Q: What does r²SCAN on r²SCAN+rVV10 geometries give for a surface Mo atom (bonded to 10 Mo, and to Br of the adsorbate; level with the adsorbate-free surface's top heavy atom; one of 3 alike) beside adsorbed atomic Br on clean (110) surface of molybdenum (coverage 0.89 per nm²)?
A: The Bader charge of Mo (ground state) is 0.09 e and the Bader charge of Mo (with the core hole, counting its charge) is -0.34 e.